Simulation summary

HfTiO4 [R-3m, No. 166]; WC; harmonic average of the effective mass of holes over crystal directions: 0.644 m₀
RbTcO4 [I41/a], at 3 GPa; PBEsol (remark: doubtful); harmonic average of the effective mass of holes over crystal directions: 4.167 m₀
21R-SiC [R3m]; GFN1-xTB (tight binding); harmonic average of the effective mass of holes over crystal directions: 0.917 m₀; vs experiment: SiC (4H, P63mc): hole mass = 1 m_e (300 K)
In2GaAlO6 [Cm, No. 8], shear strain of +2.25% between the [100] and [010] directions; optB88-vdW (remark: doubtful); harmonic average of the effective mass of holes over crystal directions: 2.616 m₀
CsNaGeAs2 [Ima2, No. 46]; LDA (remark: doubtful); harmonic average of the effective mass of holes over crystal directions: 1.573 m₀
zinc-blende ZnS [F-43m, No. 216]; PBE; harmonic average of the effective mass of holes over crystal directions: 0.364 m₀; vs experiment: hole mass = 0.59 m_e (zincblende, 300 K)
GaAlN2 [P3m1, No. 156]; r2SCAN; harmonic average of the effective mass of holes over crystal directions: 0.689 m₀
W2SSeTe2 [P3m1, No. 156]; GLLB-SC; harmonic average of the effective mass of holes over crystal directions: 0.983 m₀